DFT results

| compound | symmetry | functional | result |
|---|---|---|---|
| La4CoCd | F-43m | r²SCAN | electrons per atom (filled shells, Cd 4d) 9.9; band centre from the Fermi level (filled shells, Cd 4d) -8.79 eV |
| intermetallic Hf$_3$Nb$_3$Sn$_2$ | R32 | r²SCAN | electrons per atom (filled shells, Hf 5d) 3.0; band centre from the Fermi level (filled shells, Hf 5d) -1.83 eV; electrons per atom (filled shells, Nb 4d) 4.4; band centre from the Fermi level (filled shells, Nb 4d) -1.64 eV; electrons per atom (filled shells, Sn 5s) 1.2; band centre from the Fermi level (filled shells, Sn 5s) -8.38 eV |
| VRh3Al2 | P4/mmm | r²SCAN | bulk modulus 215 GPa |
| In2GaNpCl6 | R3 | r2SCAN+U | formation energy -1.46 eV/atom |
| yttrium titanium platinum silicide (Y$_2$TiPt$_4$Si$_3$) | P-4m2 | r²SCAN | magnetic moment 0.00 μB/atom |
| intermetallic YZnGa | P-6m2 | r²SCAN | permittivity at 633 nm (ε1) -4.1; permittivity at 633 nm (ε2) 12 |
| intermetallic Ca$_2$Pd$_4$AgSn$_3$ | P-4m2 | r²SCAN | states at Fermi level with spin-orbit coupling 0.45 per eV per atom |
| CoSO$_4$F | P-1 | r2SCAN+U | electrons per atom (filled shells, Co 3d) 6.7; band centre from the valence band top (filled shells, Co 3d) -4.89 eV; electrons per atom (filled shells, S 3p) 1.2; band centre from the valence band top (filled shells, S 3p) -6.27 eV; electrons per atom (filled shells, O 2p) 4.9; band centre from the valence band top (filled shells, O 2p) -3.06 eV |
| La2CuAu3Si4 | P-4m2 | r²SCAN | electrons per atom (filled shells, La 5d) 2.3; band centre from the Fermi level (filled shells, La 5d) -2.86 eV; electrons per atom (filled shells, La 4f) 0.2; band centre from the Fermi level (filled shells, La 4f) -1.99 eV; electrons per atom (filled shells, Cu 3d) 9.7; band centre from the Fermi level (filled shells, Cu 3d) -3.24 eV |
| intermetallic AuSn$_2$Bi | Cmcm | HSE | theoretical band gap 0.00 eV |
| platinum thallium hydride (PtTlH$_4$) | C2/c | r²SCAN | formation energy 0.01 eV/atom |
| intermetallic Sc$_3$Ni$_2$Al$_4$ | P-6 | r²SCAN | states at the Fermi level per eV per atom of its element (Sc 3d) 0.41; states at the Fermi level per eV per atom of its element (Ni 3d) 0.20; states at the Fermi level per eV per atom of its element (Al 3p) 0.18 |